DFT results

| Formula | Symmetry | System | Theory | Remark | Result |
|---|---|---|---|---|---|
| Au₂PtSc₃Si₂Sb | No. 44 | gap: HSE06 | Meep, on r²SCAN with the gap of HSE06 | - | two-pitch best-focus delta of the mask 6.2 nm; image contrast of the mask's dense lines 95.6 % |
| Pd₃Ca₆SrO₁₂ | No. 5 | gap: HSE06 | Meep, on r²SCAN with the gap of HSE06 | - | two-pitch best-focus delta of the mask 10.3 nm; image contrast of the mask's dense lines 100 % |
| Co2TaGa | Fm-3m | gap: HSE06 | an index that was given by hand | with an index that was given by hand | two-pitch best-focus delta of the mask 5.7 nm; thickness for OD 3 at 193 nm 45 nm; image contrast of the mask's dense lines 94.3 %; film n at 193 nm 2.00; film extinction coefficient at 193 nm 2.34 |
| FeW₂V₂B₄ | No. 12 | gap: HSE06 | Meep, on r²SCAN | - | two-pitch best-focus delta of the mask 6.2 nm; image contrast of the mask's dense lines 94.5 % |
| chalcopyrite lithium gallium telluride | - | gap: HSE06 | Meep, on r²SCAN+rVV10 with the gap of HSE06 | - | two-pitch best-focus delta of the mask 6.1 nm; image contrast of the mask's dense lines 95.3 % |
| LuHfRhIr | F-43m | gap: HSE06 | Meep, on r²SCAN | - | two-pitch best-focus delta of the mask 7.3 nm; image contrast of the mask's dense lines 93.9 % |
| Ta2IrAl3 | P63/mmc | gap: HSE06 | Meep, on PBEsol | - | two-pitch best-focus delta of the mask 5.7 nm; image contrast of the mask's dense lines 95.5 % |
| SnBi₂S₄ | No. 62 | gap: HSE06 | Meep, on r²SCAN with the gap of HSE06 | - | two-pitch best-focus delta of the mask 12.1 nm; image contrast of the mask's dense lines 92.7 % |
| Pd19Pt2Au6O30 | Immm | gap: HSE06 | Meep, on r²SCAN | - | two-pitch best-focus delta of the mask 5.9 nm; image contrast of the mask's dense lines 98.9 % |
| Ga₅Zn₃Ba₄ | No. 187 | gap: HSE06 | an index that was given by hand | with an index that was given by hand | two-pitch best-focus delta of the mask 6.3 nm; thickness for OD 3 at 193 nm 59 nm; image contrast of the mask's dense lines 96.6 %; film n at 193 nm 1.80; film extinction coefficient at 193 nm 1.80 |
| Pd₃Cu₂O₈ | No. 12 | gap: HSE06 | Meep, on r²SCAN+U with the gap of HSE06 | - | two-pitch best-focus delta of the mask 7.6 nm; image contrast of the mask's dense lines 94.4 % |
| rhenium triboride | No. 187 | gap: HSE06 | Meep, on r²SCAN | - | two-pitch best-focus delta of the mask 6.2 nm; image contrast of the mask's dense lines 98.8 % |
| AlTa₅Sb₂ | No. 140 | gap: HSE06 | Meep, on PBEsol | - | two-pitch best-focus delta of the mask 4.8 nm; image contrast of the mask's dense lines 95.7 % |
| ReHfSi | No. 189 | gap: HSE06 | an index that was given by hand | with an index that was given by hand | two-pitch best-focus delta of the mask 5.5 nm; thickness for OD 3 at 193 nm 50 nm; image contrast of the mask's dense lines 97.6 %; film n at 193 nm 2.45; film extinction coefficient at 193 nm 2.06 |
| ZnAs₂Cl₂ | No. 166 | gap: HSE06 | Meep, on r²SCAN with the gap of HSE06 | - | two-pitch best-focus delta of the mask 8.7 nm; image contrast of the mask's dense lines 99.9 % |
| Os₄ThSrB₄ | No. 22 | gap: HSE06 | an index that was given by hand | with an index that was given by hand | two-pitch best-focus delta of the mask 5.5 nm; thickness for OD 3 at 193 nm 54 nm; image contrast of the mask's dense lines 96.7 %; film n at 193 nm 2.04; film extinction coefficient at 193 nm 1.94 |